When ordered Sc0.8In0.2N (C2/m, #12) is calculated with HSE06+D3(BJ), the theoretical smallest direct gap is 2.387 eV.

When the (110) surface of SnPbS2 (P4/mmm) (11.7 Å film) is calculated with r2SCAN, the theoretical smallest direct gap is 1.272 eV.